First-principles data

crystal  symmetry  system  method  remark  m_e* [m0]
orthorhombic CsPbBr3  Pnma  +1% uniaxial strain along [100]  r2SCAN+rVV10  -  0.71
rhombohedral Cs4BaBr6  No. 167  [11-20] axis strained by +3.6%, remaining dimensions unchanged  PBEsol  -  0.35
Ga2Al5As7  C2  +1.5% biaxial strain in the (100) plane  PBEsol  doubtful  0.34
trigonal ordered Ge0.125Si0.875C  No. 156  -0.75% axial strain in the [0001] direction  GFN1-xTB (tight binding)  -  0.55
monoclinic Na3In2Cl5  No. 12  using the Na3Ag2Cl5 cell parameters  AM05  doubtful  0.65
monoclinic LaYLu2O6  No. 6  -  revTPSS  doubtful  0.53
orthorhombic LiC  No. 71  ε_biax = -0.75% in the (100) plane  GLLB-SC  doubtful  0.77
SnGe3Se3Te  Pm  -  LDA  doubtful  0.23
trigonal GeC  No. 156  ε_biax = -4.5% in the (0001) plane  PBEsol+D3(BJ)  -  0.68
orthorhombic Sn2F3I  No. 63  -  r2SCAN+D3(BJ)  doubtful  0.42
HfZrO4  Pmn21  at 2 GPa  PBE  doubtful  1.02
orthorhombic H2TeO4  No. 19  ε_biax = -2.25% in the (001) plane  rev-vdW-DF2  -  0.56